monoclinic Ti6C2O2N in #12 was studied in r2SCAN, where its elastic constant (C11) equals 407 GPa, its elastic constant (C12) equals 127 GPa, its elastic constant (C13) equals 138 GPa, its elastic constant (C22) equals 404 GPa, its elastic constant (C23) equals 133 GPa and its elastic constant (C33) equals 353 GPa.